{"formula": "Ba2MgB6O12", "sg": "R-3, rhombohedral", "case": "F_O defect, 18f position, fractional coordinates 0.01, 0.77, 0.08, synthesis conditions most favouring the defect", "xc": "r²SCAN with HSE06 band edges", "defect formation energy at mid-gap [eV]": 1.23}